| Compound | Method | Electronic DOS in a window of about ±0.4 eV centered on the Fermi energy [states/eV per atom] |
|---|---|---|
| π-phase Al₉FeMg₃Si₅ | vdW-DF3-opt1 | 0.244 |